DFT results

Crystal & Space group & Case & experiment & Method & Result \\
\hline
Ne & Im-3m & +2% (001) biaxial strain & unstrained Ne (solid, Fm-3m): electron mass 0.5 m_e (from Wannier series of CH3I impurity, impurity exciton spectra) & r2SCAN+D3(BJ) & m$_{e}$* 0.76 m₀ \\
Ca$_{5}$P$_{8}$ & C2/m & +2% (001) biaxial strain, out-of-plane dimension fixed & - & r2SCAN meta-GGA & harmonic average of the effective mass of holes over crystal directions 0.740 m₀; E(ε) − E(0) 7.331 meV/atom; average in-plane stress (σ$_{xx}$ + σ$_{yy}$)/2 (tensile > 0) 2.583 GPa \\
InSe & P63mc & - & - & r2SCAN+D3(BJ) & G$_{H}$ 14.93 GPa; aggregate Young's modulus Y (VRH) 37.79 GPa; elastic stiffness coefficient c$_{11}$ 69.67 GPa; elastic stiffness coefficient c$_{12}$ 23.33 GPa; elastic stiffness coefficient c$_{13}$ 11.36 GPa \\
Hf3VCo4 & P4/mmm & - & - & N12 & magnetic moment per atom 0.51 μB/atom \\